Simulation summary

r²SCAN+rVV10 predicts that Pb3O2I2 [Pnma] has a nearest-neighbour Pb–O distance of 2.24 angstrom and a nearest-neighbour Pb–I distance of 3.20 angstrom.